Computed values

Formula & Space group & Case & Functional & Remark & Theoretical band gap [eV] \\
\hline
Sc2N & - & (001) surface slab, about 7 Å thick, with Ga for the outermost Sc & HSE06 hybrid DFT & - & 0.0 \\
InTaO4 & Cmmm & (100) surface, 10.1 Å film & HSE06 hybrid DFT & - & 1.2 \\
TcCs3O4 & I-42m, no. 121 & - & TPSSh & - & 1.7 \\
RbCsI2Cl12 & R-3m, no. 166 & - & HSE06 hybrid DFT & - & 3.0 \\
In4ScN5 & - & (100) surface slab, about 7 Å thick ({310} on the underlying cubic axes), with Ga for the outermost In & DFT (PBEsol) & - & 0.0 \\
Ba5Zn4Cd2 & Amm2 & - & HSEsol+SOC & - & 0.0 \\
Ir2ZrSi & Cmcm, no. 63 & - & vdW-DF & - & 0.0 \\
La2IrPd & Fm-3m & (110) surface, 10.1 Å film & r2SCAN meta-GGA & - & 0.0 \\
HgCd2SnSe4 & I-4, no. 82 & - & r2SCAN meta-GGA & - & 0.6 \\
Mo2WSn2S10 & Cm, no. 8 & 2D sheet, 1 layer & HSE06+D3 & - & 0.9 \\
GaNbHf2 & P4/mmm, no. 123 & (110)-oriented surface, 4.9 Å film & HISS & - & 0.0 \\
PdZrHfMg & P4mm, no. 99 & (110)-oriented surface, 13.8 Å film & HSE06 hybrid DFT & - & 0.0 \\
InZnAgTe3 & Cm, no. 8 & (010)-oriented surface, 8.9 Å film & HSE06 hybrid DFT & - & 2.0 \\
RbMgCrF6 & P312 & (11-20) surface, 7.8 Å film & DFT (PBEsol) & - & 1.1 \\
Cd5S2Se3 & R3m & (11-20) surface, 6.3 Å film & vdW-DF3-opt2 & - & 1.4 \\
Al2Pd3Hf & P-3m1, no. 164 & - & HSE06 hybrid DFT & - & 0.0 \\
Y3Sb2Se & P-3m1, no. 164 & - & HISS+SOC & - & 0.0 \\
HfZrVN3 & Imm2 & (010) surface, 8.9 Å film & HSE06 hybrid DFT & - & 0.0 \\
NbTaN2 & P-6m2, no. 187 & (11-20)-oriented surface, 5.9 Å film & r2SCAN meta-GGA & - & 0.0 \\
AlZn4Pt2Si & - & (11-20) surface slab, about 10 Å thick (on the ordered crystal's own axes) & HSE06 hybrid DFT & - & 0.0 \\
RhPSe & P213, no. 198 & (110)-oriented surface, 8.2 Å film & AM05 & doubtful: the gap is so narrow that the bands may be crossed or inverted & 0.0 \\
TaCo5Al4 & P4/mmm & - & HSE06 hybrid DFT & - & 0.0 \\
Ta2PtS6 & C2/m, no. 12 & 2D sheet, 2 layers & r²SCAN+D3(BJ) & - & 0.0 \\
Sn2AlNb5 & I4/mcm, no. 140 & (101)-oriented surface, 4.6 Å film & HISS & - & 0.0 \\
TaTi2SiC4 & P3m1 & - & r²SCAN+D3(BJ) & - & 0.0 \\
Pt3Fe & I4/mmm, no. 139 & (100)-oriented surface, 3.9 Å film & r2SCAN meta-GGA & - & 0.0 \\
NaRbS & P4/nmm, no. 129 & (100)-oriented surface, 9.3 Å film & HSE06 hybrid DFT & - & 2.7 \\
Al2Rh3W & P4/mmm, no. 123 & (101)-oriented surface, 11.0 Å film & HSE06 hybrid DFT & - & 0.0 \\
Mn2NbHf & P4/mmm, no. 123 & (110)-oriented surface, 6.5 Å film & MVS & - & 0.0 \\
Ag2FeLa5 & Pbam, no. 55 & (010)-oriented surface, 18.3 Å film & HSE06 hybrid DFT & - & 0.0 \\
Ga4PdRh2Y & R-3m, no. 166 & - & HSE12s & - & 0.0 \\
TaPd & P4/nmm & - & HSE06 hybrid DFT & - & 0.0 \\